Formula  System  Method  Remark  Adiabatic electron affinity (anion is a weakly bound complex of fragments) [eV]
gaseous GeH(NMe3)  name: hydrido(trimethylamine)germanium  ωB97M-V//ωB97X-D3(BJ)  not checked against measurements  0.20